{"compound": "rhombohedral Hg2STe", "space_group": "No. 160", "system": "uniaxially strained by +1.5% along [11-20], zero transverse strain", "method": "TPSS", "electronic density of states near the Fermi level (within about 0.2 eV) [states/eV per atom]": 0.055}
{"compound": "tetragonal ZrTi2N3", "space_group": "No. 139", "system": "biaxial ε_∥ = -2%, (001) plane", "method": "PBE", "electronic density of states near the Fermi level (within about 0.2 eV) [states/eV per atom]": 0.381, "energy difference ΔE with respect to the unstrained lattice [meV atom⁻¹]": 17.38, "mean in-plane stress (negative in compression) [GPa]": -13.96}
{"compound": "antifluorite Mg2Pb", "system": "biaxial ε_∥ = +1.5%, (001) plane", "method": "r2SCAN", "remark": "doubtful: the k-mesh, or the interpolation on it, may be too coarse", "electronic density of states near the Fermi level (within about 0.2 eV) [states/eV per atom]": 0.031}
{"compound": "hexagonal KGeAsI2", "space_group": "No. 187", "system": "pressure: 1.5 GPa", "method": "PBE", "electronic density of states near the Fermi level (within about 0.2 eV) [states/eV per atom]": 1.141}
{"compound": "hexagonal FeB3N4", "space_group": "No. 187", "system": "pressure: 1 GPa", "method": "GFN1-xTB (tight binding)", "electronic density of states near the Fermi level (within about 0.2 eV) [states/eV per atom]": 0.139}
{"compound": "hexagonal Mn2SeTe", "space_group": "No. 187", "system": "biaxial ε_∥ = +1.2%, (0001) plane", "method": "PBE", "remark": "doubtful", "electronic density of states near the Fermi level (within about 0.2 eV) [states/eV per atom]": 0.072}
{"compound": "hcp Hf", "space_group": "No. 194", "system": "uniaxially strained by +2% along [11-20], zero transverse strain", "method": "r2SCAN", "electronic density of states near the Fermi level (within about 0.2 eV) [states/eV per atom]": 0.668, "average v_F [10⁵ m/s]": 4.656, "energy difference ΔE with respect to the unstrained lattice [meV atom⁻¹]": 4.967, "axial stress under uniaxial loading (tensile positive) [GPa]": 3.574}
{"compound": "tetragonal Sr2RuPbO6", "space_group": "No. 123", "system": "lattice fixed to that of Ba2RuPbO6", "method": "PBEsol", "remark": "doubtful", "electronic density of states near the Fermi level (within about 0.2 eV) [states/eV per atom]": 0.188, "spin polarization near E_F [%]": -36.22}
{"compound": "orthorhombic MoMn", "space_group": "No. 65", "system": "-0.5% strain applied along the [100] axis", "method": "PBEsol", "electronic density of states near the Fermi level (within about 0.2 eV) [states/eV per atom]": 1.010, "average v_F [10⁵ m/s]": 4.215, "spin polarization near E_F [%]": 39.32, "largest local spin magnetic moment μ_spin [μ_B]": 1.518, "energy difference ΔE with respect to the unstrained lattice [meV atom⁻¹]": 0.198, "axial stress under uniaxial loading (tensile positive) [GPa]": -0.929}
{"compound": "hexagonal Pt6GeSi2", "space_group": "No. 174", "system": "+2% strain applied along the [0001] axis", "method": "PBEsol", "electronic density of states near the Fermi level (within about 0.2 eV) [states/eV per atom]": 0.210, "energy difference ΔE with respect to the unstrained lattice [meV atom⁻¹]": 1.603, "axial stress under uniaxial loading (tensile positive) [GPa]": 1.771}
{"compound": "monoclinic WPtS4", "space_group": "No. 10", "method": "LDA", "electronic density of states near the Fermi level (within about 0.2 eV) [states/eV per atom]": 0.469}
{"compound": "hexagonal HfTiN2", "space_group": "No. 187", "system": "-3% biaxial strain parallel to (11-20), zero out-of-plane strain", "method": "PBE", "electronic density of states near the Fermi level (within about 0.2 eV) [states/eV per atom]": 0.221}
{"compound": "tetragonal Pt2NI", "space_group": "No. 115", "method": "PBEsol", "electronic density of states near the Fermi level (within about 0.2 eV) [states/eV per atom]": 0.443, "average v_F [10⁵ m/s]": 2.587}
{"compound": "hexagonal TaSiC2", "space_group": "No. 186", "method": "r2SCAN", "electronic density of states near the Fermi level (within about 0.2 eV) [states/eV per atom]": 0.325}
{"compound": "orthorhombic Co2NiSi6", "space_group": "No. 71", "system": "pressure: 5 GPa", "method": "PBE", "electronic density of states near the Fermi level (within about 0.2 eV) [states/eV per atom]": 0.212}
{"compound": "rhombohedral HfTaO4", "space_group": "No. 166", "method": "TPSS", "electronic density of states near the Fermi level (within about 0.2 eV) [states/eV per atom]": 0.881}